Computed values

With PBEsol+D3(BJ), we obtain for KRb₃Al₄As₄O₂ (P1) an electron effective mass m* of 0.21 m_0.